Computed values

compound & space group & system & functional & remark & E$_{vac}$ − E$_{CBM}$ [eV] \\
\hline
trigonal MgMn$_{2}$O$_{8}$ & P$\bar{3}$m1 & nanosheet, 1-layer slab & LDA & - & 6.80 \\
orthorhombic BeHgS$_{3}$Zn(100) surface & Imm2 & film 5.6 angstroms in thickness & r2SCAN & - & 4.04 \\
Tl2HgSiSe4 & I-42m & (100) surface, 11.9 Å film & PBEsol & - & 4.53 \\
monoclinic BiBr$_{6}$Rh & C2 & nanosheet, 1-layer slab & HSE06+D3 & - & 4.40 \\
trigonal Al$_{2}$As$_{2}$BP(11$\bar{2}$0) surface & P3m1 & film 5.6 angstroms in thickness & PBEsol & - & 4.45 \\
TaMo3ReS10 & Cm & 2D slab, 2-layer slab & HSE12s & doubtful & 4.81 \\
trigonal BaCo$_{2}$F$_{6}$(11$\bar{2}$0) surface & P$\bar{3}$1m & film 5.3 angstroms in thickness & PBEsol & - & 4.57 \\
Ag$_{2}$Cu$_{2}$O$_{6}$Te & - & (010)-cut slab, film thickness ~9 Å, plane indexed on the ordered lattice, Zn replacing the outermost Cu atoms & r2SCAN & - & 4.05 \\
Al$_{2}$As$_{3}$B & - & (010)-cut slab, film thickness ~11 Å, plane indexed on the ordered lattice, P replacing the outermost As atoms & HSE12s & - & 3.88 \\
Ruddlesden-Popper strontium orthotitanate(100) surface & I4/mmm & film 3.9 angstroms in thickness & HSE06 & - & 1.02 \\
AlP3 & R-3m & (10-11) surface, 10.2 Å film & r2SCAN & - & 3.89 \\
tetragonal AuKTe$_{2}$(100) surface & P4/mbm & film 4.0 angstroms in thickness & r2SCAN & - & 3.98 \\